Calculated properties

According to DFT (PBEsol), a substitutional Lu impurity at the Pd site in delta-Pd2Al3 (1 in 12) has an energy of substitution of 3.39 eV.
According to r²SCAN+rVV10, a substitutional Bi impurity at the S site in 2H-NbS2 (space group P6_3/mmc) (1 in 16) has an energy of substitution of 2.07 eV.
At the rSCAN level, Hg substituting for Au in AuNiSb (space group F-43m) (1 in 8) (remark: doubtful: it includes the strain energy of another functional's geometry) shows an energy of substitution of 0.29 eV.
According to DFT (PBEsol), a substitutional Mn impurity at the vanadium site in Nb2VW (space group P4/mmm) (1 in 8) (remark: not the ground state; doubtful) has an energy of substitution of -0.24 eV.
According to DFT (PBEsol), a substitutional Mo impurity at the Cr site (6-fold site) in Cr3AgO8 (space group P-1) (1 in 9) (remark: doubtful: it relaxed to a cell whose proportions differ from the given one's by over 8%) has an energy of substitution of 0.24 eV.
According to PET-OMat-S (machine-learned potential), a substitutional Te impurity at the Br site (site 2 of 2) in CaH2PbO2Br2 (space group Cm) (1 in 8) has an energy of substitution of 2.54 eV.
According to DFT-LDA, B substituting for C (site 1 of 2) in Na2Ca2C3O9 (space group Amm2) (1 in 6) (remark: doubtful: it includes the strain energy of another functional's geometry) has an energy of substitution of -0.20 eV.
At the r²SCAN-L level, Ni substituting for Rh in A15 Cr3Rh (space group Pm-3n) (1 in 8) (remark: doubtful: it includes the strain energy of another functional's geometry) shows an energy of substitution of -0.15 eV.
According to r2SCAN meta-GGA, a substitutional Se impurity at the Te site (site 2 of 3) in Sc3SiTe2 (space group C2/m) (1 in 12) has an energy of substitution of -0.79 eV.
At the rVV10 level, Cd substituting for Te in hexagonal GaTe (space group P63/mmc) (1 in 16) shows an energy of substitution of 1.84 eV.
At the SevenNet-0 (machine-learned potential) level, a substitutional As impurity at the Mn site (11-fold site) in Mn2Ge (space group P6_3/mmc) (1 in 24) shows an energy of substitution of 1.29 eV.
At the r²SCAN+rVV10 level, a substitutional C impurity at the N site in Hf4InGaN2 (space group P-6m2) (1 in 8) shows an energy of substitution of 1.17 eV.